With a mean-field microkinetic model on rev-vdW-DF2 (worse than guessing on published processes), we obtain for thermal ALD of Ni2Si on Ni-terminated δ-Ni2Si(100) (axes b < a < c) from Ni(EtCp)2, then SiH3N(CH3)2 (doses: 10 Pa for 2 s then 100 Pa for 10 s, with 5 s purges) (remark: this model missed its lab check; growth from the precursor alone may be false; the model has no sink for the precursor's carbon, so any that stays limits growth; saturation is unsure, as dense layers rebuild the surface; no growth of Ni2Si, with solid C favoured; that may be false, as this functional puts deposition too far uphill; not yet steady) a net number of Ni atoms deposited per unit area per cycle at 200 °C of 0.013 atoms/nm² and a net number of Si atoms deposited per unit area per cycle at 200 °C of 0.025 atoms/nm².
Calculations on thermal atomic layer deposition of NiSi on the Ni/Si-terminated (111) surface of NiSi by sequential exposure to Ni(tmeda)Cl₂ and Si₂H₆ (doses: 10 Pa for 2 s then 100 Pa for 10 s, with 5 s purges, tmeda: tetramethylethylenediamine) with a mean-field microkinetic model on r2SCAN+rVV10//rev-vdW-DF2 (worse than guessing on published processes) (remark: this model missed its lab check; growth from the precursor alone may be false; the model has no sink for the precursor's carbon, so any that stays limits growth; some by-products' volatility is assumed; the precursor may be bound too weakly, as this method favours another spin; no growth of NiSi; that may be false, as this functional puts deposition too far uphill) yield a net number of Ni atoms deposited per unit area per cycle at 100 °C of 0.022 atoms/nm² and a net number of Si atoms deposited per unit area per cycle at 100 °C of 0.021 atoms/nm².
Calculations on thermal ALD of NiSi2 on Si-terminated NiSi2(111) from Ni(tmeda)Cl2, then SiH2Cl2 (doses: 10 Pa for 2 s then 100 Pa for 10 s, with 5 s purges, tmeda: tetramethylethylenediamine) with a mean-field microkinetic model on optB88-vdW//rev-vdW-DF2 (worse than guessing on published processes) (remark: this model missed its lab check; growth from the precursor alone may be false; the model has no sink for the precursor's carbon, so any that stays limits growth; some by-products' volatility is assumed; saturation is unsure, as dense layers rebuild the surface; self-limited growth, off the film's composition) yield a net number of Ni atoms deposited per unit area per cycle at 200 °C of 0.29 atoms/nm² and a net number of Si atoms deposited per unit area per cycle at 200 °C of 0.15 atoms/nm².